DFT results

We ran r2SCAN on tetragonal Pt4CoAl5 (P4/mmm) (in the Rh4CoAl5 lattice) and found that its mean distance to the nearest neighbour is 2.540 Å and its mean distance from the Pt site to its first shell of neighbours is 2.680 Å. When cubic ZrNb3N4 (Pm-3m) (in the ZrSc3N4 lattice) is calculated with r2SCAN, the mean distance to the nearest neighbour is 2.263 Å and the mean distance from the Nb site to its 6 nearest neighbours is 2.263 Å. When tetragonal Ba2MgF6 (I4/mmm) (+0.75% shear deformation between [001] and [100]) is calculated with HSE06, the mean distance to the nearest neighbour is 2.243 Å, the shortest distance from Ba to its first shell of neighbours is 2.590 Å and the longest distance from Ba to its first shell of neighbours is 3.238 Å. We ran HSE06 on hexagonal cadmium selenide (+2.25% shear deformation between [0001] and [11-20]) and found that its mean distance to the nearest neighbour is 2.657 Å, its shortest distance from Se to its first shell of neighbours is 2.657 Å and its longest distance from Se to its first shell of neighbours is 2.665 Å. When monoclinic SrZnIn (C2/m) (in the CaZnIn lattice) is calculated with PBEsol, the mean distance to the nearest neighbour is 2.829 Å and the mean distance from the Sr site to its 16 nearest neighbours is 3.454 Å. We ran PBEsol on TaMnRhPt (Pmmm) (spins 120° spiral) and found that its mean distance to the nearest neighbour is 2.695 Å. When orthorhombic Ca2NbO3 (Immm) (in the Ca2VO3 lattice) is calculated with r2SCAN, the mean distance to the nearest neighbour is 2.284 Å and the mean distance from the Nb site to its 6 nearest neighbours is 2.281 Å. We ran r2SCAN on YScIn2N4 (R3m) (+3% biaxial strain in the (0001) plane, other dimensions held) and found that its mean distance to the nearest neighbour is 2.370 Å, its shortest distance from Sc to its first shell of neighbours is 2.317 Å and its longest distance from Sc to its first shell of neighbours is 2.379 Å. When trigonal sodium chromium disulfide (P-3m1) (in the NaCrSe2 lattice) is calculated with PBEsol, the mean distance to the nearest neighbour is 2.617 Å and the mean distance from the S site to its 3 nearest neighbours is 2.474 Å. When orthorhombic C2N2Te3 (Pnma) (biaxially strained by +3.6% in the (100) plane, cell otherwise fixed) is calculated with r2SCAN+D3(BJ), the mean distance to the nearest neighbour is 1.644 Å, the shortest distance from Te to its first shell of neighbours is 2.061 Å and the longest distance from Te to its first shell of neighbours is 2.735 Å. When monoclinic La3YAu4Pb4 (C2/m) (in the La3YAu4Ge4 lattice) is calculated with r2SCAN, the mean distance to the nearest neighbour is 2.772 Å and the mean distance from the Pb site to its 3 nearest neighbours is 2.653 Å. When monoclinic Ba2Sc2O5 (C2/m) (in the Sr2Sc2O5 lattice) is calculated with r2SCAN, the mean distance to the nearest neighbour is 2.092 Å and the mean distance from the Ba site to its 7 nearest neighbours is 2.681 Å. We ran r2SCAN on tetragonal Zr5SnSi2 (I4/mcm) (in the Ti5SnSi2 lattice) and found that its mean distance to the nearest neighbour is 2.590 Å and its mean distance from the Zr site to its first shell of neighbours is 2.820 Å. We ran PBEsol on monoclinic Pt4Zr4CN (C2/m) (in the Hf4Zr4CN lattice) and found that its mean distance to the nearest neighbour is 2.261 Å and its mean distance from the Pt site to its 3 nearest neighbours is 2.282 Å. When β-gallium selenide (P63/mmc) (+1% [0001] uniaxial strain, lateral dimensions fixed) is calculated with HSE06+D3, the mean distance to the nearest neighbour is 2.455 Å, the shortest distance from Ga to its first shell of neighbours is 2.451 Å and the longest distance from Ga to its first shell of neighbours is 2.458 Å. We ran PBEsol on orthorhombic TiOsPb (Cmcm) (in the TiFePb lattice) and found that its mean distance to the nearest neighbour is 2.647 Å and its mean distance from the Os site to its 11 nearest neighbours is 2.811 Å. We ran r2SCAN on Cd2LuPt (Cmcm) (on the lattice of Cd2LaPt) and found that its mean distance to the nearest neighbour is 2.885 Å and its mean distance from the Lu site to its 13 nearest neighbours is 3.335 Å. We ran r2SCAN on monoclinic Al5N2Sb3 (Cm) (in the Ga5N2Sb3 lattice) and found that its mean distance to the nearest neighbour is 2.224 Å and its mean distance from the Al site to its first shell of neighbours is 2.251 Å. When orthorhombic AgCuNiSn (Pmmm) (in the AgCuPdSn lattice) is calculated with r2SCAN, the mean distance to the nearest neighbour is 2.772 Å and the mean distance from the Ni site to its 12 nearest neighbours is 2.849 Å. When tetragonal Rh5Au (P4/mmm) (in the Rh5Ni lattice) is calculated with PBEsol, the mean distance to the nearest neighbour is 2.591 Å and the mean distance from the Au site to its 12 nearest neighbours is 2.695 Å. We ran PBEsol on Ag4Tl4S6TeSe (P1) (+3.6% uniaxial strain along [001], other dimensions held) and found that its mean distance to the nearest neighbour is 2.561 Å, its shortest distance from Se to its first shell of neighbours is 2.650 Å and its longest distance from Se to its first shell of neighbours is 2.709 Å. When FeRh2Al (P4/mmm) (spins up-up-down) is calculated with PBEsol, the mean distance to the nearest neighbour is 2.564 Å. We ran r2SCAN on orthorhombic BaRu2Ga5 (Immm) (biaxially strained by +1% in the (001) plane, cell otherwise fixed) and found that its mean distance to the nearest neighbour is 2.582 Å, its shortest distance from Ga to its first shell of neighbours is 2.357 Å and its longest distance from Ga to its first shell of neighbours is 3.279 Å. When tetragonal Ru5Mo3 (P4/mmm) (in the W5Mo3 lattice) is calculated with r2SCAN, the mean distance to the nearest neighbour is 2.617 Å and the mean distance from the Ru site to its 8 nearest neighbours is 2.787 Å.